Simulation summary

SrHfCu4Al2 (P-6m2), on the lattice of CaHfCu4Al2
functional: r2SCAN
electrical resistivity at 300 K: 25.1 micro-ohm cm

Y-Zr-Zn compound YZrZn2 (P4/mmm, tetragonal)
functional: r2SCAN
electrical resistivity at 300 K: 58.4 micro-ohm cm